DFT results

According to MACE-MPA-0+D3(BJ) (machine-learned potential), NbTaZnSr3O9 [P3m1] (remark: doubtful: the cell and its end members may not have kept one structure) has a ΔH_mix relative to Sr3ZnTa2O9 (P-3m1) and Sr3ZnNb2O9 (P-3m1) of -1.983 meV/atom.